Computed values

Crystal; Space group; Case; Theory; Remark; Result
CuGa₅Te₈; P-42m; neutral V_Ga (site 2 of 2), 28-atom cell, from the pure elements; hybrid DFT (HSE06); doubtful: it includes the strain energy of another functional's geometry; defect formation energy 3.1 eV
SnTiO₃; P2₁/m; (010) surface plane, 5.6 Å film; DFT (r2SCAN); -; surface energy 0.7 J/m2
CoPdNi₂; R3m; -; DFT-PBEsol; -; lowest optical phonon at the zone centre (negative if imaginary) 80.72 cm⁻¹
CaMnOS; Cmc2₁; (100) surface plane, 7.5 Å film; DFT (r2SCAN); "not the ground state; doubtful: the cells may differ in a second way, such as a distortion that only some of them made, so their differences needn't come from the stated change"; surface energy 0.7 J/m2
A15 Mo₃Al; Pm-3n; Nb_Al, 1 in 8; PET-MAD-S 1.6 (machine-learned potential); -; substitution energy 1.7 eV
CaPb₂Br₆; -; neutral V_Pb in a sheet, 27-atom cell; r2SCAN+rVV10; -; ionization energy 7.1 eV
Mg₂AgF₅; Cmcm; neutral V_F (site 3 of 3), 48-atom cell; GW (G0W0 from r2SCAN); -; calculated gap between filled and empty levels 2.219 eV
CrSnO4; I-4m2; (100) surface, 5.7 Å film; r2SCAN+rVV10; -; largest spin moment on one atom 2.013 μB
Ge₂ZrF₈; C2/m; sheet, 3 layers; HISS; -; calculated smallest direct gap 6.488 eV
Ni₅Ge; Cmme; (110) surface plane, 6.0 Å film; DFT-PBEsol; -; calculated band gap 0.0 eV
Ru₂Al₃; I4/mmm; Pb_Ru, 1 in 18; SevenNet-0 (machine-learned potential); -; substitution energy 2.6 eV
MnPtS₄; P2/m; -; hybrid DFT (HSE06); -; calculated band gap 0.2 eV
UNi₂P₂; I4/mmm; (100) surface plane, 3.7 Å film; CHGNet 0.3.0 (machine-learned potential); -; surface energy 1.1 J/m2
CaLaAuCu; F-43m; neutral La_Au, 32-atom cell; DFT (r2SCAN); -; density of states within about 0.4 eV of the Fermi level 0.711 states/eV per atom
Zr2PdGe2; P4/mbm; -; SevenNet-l3i5 (machine-learned potential); -; "elastic constant C44 64.95 GPa; Poisson's ratio (Hill average) 0.326; longitudinal speed of sound in a polycrystal 4.982 km/s; transverse speed of sound in a polycrystal 2.532 km/s; elastic Debye temperature 320.5 K"
Y₂LuSc₃Pd₆; Immm; -; DFT-PBEsol; -; volume 19 Å³/atom